Computed values

Crystal; Space group; Case; Theory; Remark; Result
HfAuAg; P4/nmm; Ga substituting for Au, 1 in 8; LDA; -; electronic density of states near the Fermi level (within about 0.4 eV) 0.429 states/eV per atom
Cu3Au-type Pt3Mn; -; zinc replacing platinum, 1 in 24; PBEsol; doubtful; total spin magnetic moment of the cell 33.25 μB
MgIn8; I4/mmm; -; BEEF-vdW; -; mean atomic volume 27.8 A^3/atom
(100) Pb3SSe2 surface; #11; 14.8 Å film; r2SCAN; -; electron affinity (EA) 3.91 eV
NiPtTi2Si2; #160; yttrium replacing titanium (10-fold site), 1 in 8; PBEsol; -; energy of substitution 0.85 eV
HgTi; #123; -; WC; -; "electronic density of states near the Fermi level (within about 0.2 eV) 1.089 states/eV per atom; ⟨v_F⟩ 3.369 10⁵ m/s; near-E_F spin polarization -18.05 %; largest atomic spin magnetic moment 0.557 μB"
(110) AlGaInP3 surface; #36; 3.9 Å film; HISS; doubtful: it includes the strain energy of another functional's geometry; specific surface energy 0.66 J m⁻²
Sn4GeSSe9; #1; neutral native sulfur interstitial, 30-atom cell, from the pure elements; r2SCAN+D3(BJ); doubtful: it includes the strain energy of another functional's geometry; E_f 0.75 eV
ZrHf2S4Se2; #5; two-dimensional structure, 1 layer; r2SCAN; doubtful: it includes the strain energy of another functional's geometry; heat of formation -1.72 eV/atom
LaPdIn2; Cmcm; (001) surface, 18.7 Å film; r2SCAN; -; specific surface energy 1.05 J m⁻²
NaHS (sodium hydrosulfide); #160; -; HSE06; -; mean atomic volume 17.3 A^3/atom
(11-20) YKO2 surface; #194; 3.4 Å film; N12-SX; -; valence band maximum below the vacuum level 4.75 eV
chalcopyrite cadmium germanium arsenide; -; yttrium replacing cadmium, 1 in 10; SevenNet-0 (machine-learned potential); -; energy of substitution -1.55 eV
TiNb3C2Ge2; #156; neutral native carbon interstitial, 32-atom cell; r2SCAN; -; electronic density of states near the Fermi level (within about 0.4 eV) 0.408 states/eV per atom
InAuHf; #63; copper replacing gold, 1 in 10; HSE06; doubtful: it includes the strain energy of another functional's geometry; energy of substitution 0.82 eV
NiMgP; #129; aluminum replacing magnesium, 1 in 16; r2SCAN+rVV10; -; electronic density of states near the Fermi level (within about 0.4 eV) 0.502 states/eV per atom
Bi2Ge3O9; #176; arsenic replacing bismuth, 1 in 4; HISS; -; "calculated largest spacing between adjacent energy levels near the Fermi level 5.507 eV; calculated occupied-unoccupied gap 5.507 eV"
WTaSSe3; #164; phosphorus replacing selenium (site 2 of 3), 1 in 18; MS-PBEl; -; electronic density of states near the Fermi level (within about 0.4 eV) 0.325 states/eV per atom
(110) Ru5ZrSc4 surface; #123; 4.5 Å film; HSE06; -; electronic density of states near the Fermi level (within about 0.2 eV) 0.630 states/eV per atom
CaF2 (calcium fluoride); #225; nickel replacing calcium, 1 in 8; PBEsol; -; "total spin magnetic moment of the cell 2 μB; largest atomic spin magnetic moment 1.724 μB"
Sr4GeTeI2; #10; antimony replacing germanium, 1 in 4; MACE-MPA-0 (machine-learned potential); -; energy of substitution -1.00 eV
Sc4Pt2AuAg; R-3m; (11-20) surface, 7.0 Å film; PBEsol; -; electronic density of states near the Fermi level (within about 0.2 eV) 0.681 states/eV per atom
La5Ge2Te; Fmmm; neutral Ge vacancy (site 1 of 2), 32-atom cell; r2SCAN; -; "average outward movement of the atoms coordinating the defect site 0.017 angstrom; largest displacement of a host atom 0.107 angstrom"
(010) Ag2Au6Ge surface; #65; 14.1 Å film; r2SCAN+SOC; -; specific surface energy 1.02 J m⁻²
In3Ag2RhLa3; #157; tin replacing indium, 1 in 9; r2SCAN+SOC; -; electronic density of states near the Fermi level (within about 0.4 eV) 0.797 states/eV per atom
AlZnAsSe; #160; -; PBEsol; -; heat of formation -0.55 eV/atom
PtTiZr2S8; #10; -; r2SCAN+D3(BJ); -; heat of formation -1.39 eV/atom
Al4Cu3PtLa2; #21; mercury replacing aluminum (site 2 of 3), 1 in 12; r2SCAN; -; electronic density of states near the Fermi level (within about 0.4 eV) 0.600 states/eV per atom
(001) Mn2Rb3Br7 surface; #139; 13.6 Å film; HSE06; not the ground state; electron affinity (EA) 2.29 eV
Zn2Zr3Sc2; #160; gold replacing zinc (next to 4 Sc, 3 Zn and 4 Zr), 1 in 8; BEEF-vdW; doubtful: it includes the strain energy of another functional's geometry; energy of substitution -0.59 eV
CuGeAsS; #160; gallium replacing germanium, 1 in 13; HSE06; doubtful: it includes the strain energy of another functional's geometry; energy of substitution -0.44 eV
(100) HgCuAgSiS4 surface; #82; 11.0 Å film; PBEsol; -; specific surface energy 0.65 J m⁻²